DFT results

* cubic trimolybdenum silicide [Pm-3n], argon at an interstitial site (Ar_i), argon pressure of 1 bar, provided no compound is formed: RPBE on rescaled r²SCAN geometries (remark: not checked against measurements; the small cell strains the interstitial, raising its energy) log₁₀ c_eq (dissolved Ar atoms per host atom, T = 100 °C) -190.7, log₁₀ c_eq (dissolved Ar atoms per host atom, T = 400 °C) -108.9, log₁₀ c_eq (dissolved Ar atoms per host atom, T = 800 °C) -71.0
* orthorhombic titanium disilicide [Fddd], argon at an interstitial site (Ar_i), kick-out configuration with Ar on the Si site, P_Ar = 1 bar, in the absence of compound formation: r²SCAN (remark: not checked against measurements; the small cell strains the interstitial, raising its energy) log₁₀ c_eq (dissolved Ar atoms per host atom, T = 100 °C) -121.0, log₁₀ c_eq (dissolved Ar atoms per host atom, T = 400 °C) -70.1, log₁₀ c_eq (dissolved Ar atoms per host atom, T = 800 °C) -46.5